Calculated properties

InAl2AsSb2 (Imm2), (100) surface, 10.8 Å film | PBEsol+D3 | ionization potential (IP): 4.91 eV
In2Ga2S5Se (C2), (100) surface, 13.9 Å film | r2SCAN meta-GGA (remark: doubtful: the cells may differ in a second way, such as a distortion that only some of them made, so their differences needn't come from the stated change) | ionization potential (IP): 6.41 eV
(010)-oriented TlGeI3 surface (No. 62), 4.3 Å slab | HSE06 hybrid DFT | ionization potential (IP): 6.37 eV
(100)-oriented CdSrBaAs2 surface (No. 36), 9.0 Å slab | r2SCAN+D3(BJ)-ATM | ionization potential (IP): 3.71 eV